compound  symmetry  case  method  defect formation energy [eV]
ordered Hf₀.₅Zr₀.₅  R3̄m  neutral Hf(Zr) center, 32-atom cell, Zr-rich  PET-MAD-S 1.6 (machine-learned potential)  -0.1